First-principles data

Task: estimate the DFT-r2SCAN result for Ni$_3$AuPb$_6$ (C2/m, #12).
Answer: density of states within about 0.4 eV of the Fermi level 0.478 states/eV per atom

Task: estimate the r2SCAN+rVV10 result for neutral silicon on the nickel site in Pt$_5$Ni$_2$Si (Pbam, #55) (periodic cell with 32 atoms).
Answer: density of states within about 0.4 eV of the Fermi level 0.669 states/eV per atom, spin polarisation near the Fermi level -45.01 %, net spin moment of the cell 8.734 μB and largest spin moment on one atom 1.044 μB

Q: What does DFT-r2SCAN give for Zn$_3$Al(11$\bar{2}$0) surface (R$\bar{3}$m, #166) (7.0-Å-thick slab)?
A: The mean distance to the nearest neighbour is 2.604 Å, the distance between the film's outermost nuclei is 5.549 Å and the shortest distance between two atoms is 2.546 Å.

Q: What does DFT-PBEsol give for a copper dopant on a gallium site in Y$_2$GaSi$_2$ (P4/mbm, #127) (1 in every 6 substituted) (remark: doubtful)?
A: The substitution energy is 0.16 eV.

Q: What does DFT-r2SCAN give for the (100) surface of In4GaAs2Sb3 (Imm2) (8.9 Å film)?
A: The electron affinity is 3.92 eV.

Task: estimate the r2SCAN+SOC result for the (010) surface of ScBiS2 (C2/c) (9.1 Å film).
Answer: work function 4.54 eV

In experiments on bulk V2O3 (monoclinic, C2/c), the optical gap is 0.66 eV (low-temperature insulating phase).
Task: estimate the DFT-HSE06 result for the (100) surface of V2O3 (C2/m) (19.9 Å film).
Answer: calculated band gap 0.00 eV

Task: estimate the DFT-PBEsol result for Ta$_4$MoC$_4$ (I4/m, #87).
Answer: elastic constant C33 723.0 GPa, elastic constant C44 156.4 GPa, Poisson's ratio (Hill average) 0.227, longitudinal speed of sound in a polycrystal 6.430 km/s, transverse speed of sound in a polycrystal 3.824 km/s and elastic Debye temperature 555.1 K

Q: What does vdW-DF-cx give for an ultrathin sheet of SiSSe (P2$_1$/c, #14) (1 ML)?
A: The electron affinity is 3.31 eV.

Q: What does DFT-PBEsol give for TiWO$_3$ (C2/m, #12) (remark: without LO-TO splitting)?
A: The highest zone-center phonon is 659 cm⁻¹.

Task: estimate the rVV10 result for the (010) surface of HgSbTeI (Cm) (10.6 Å film) (remark: doubtful: it includes the strain energy of another functional's geometry).
Answer: surface energy 0.47 J/m²

Task: estimate the rev-vdW-DF2 result for neutral lanthanum on the aluminum site in LaScAl$_2$ (Fm$\bar{3}$m, #225) (64-atom simulation cell, with respect to the elemental phases) (remark: doubtful: it includes the strain energy of another functional's geometry).
Answer: formation energy 1.55 eV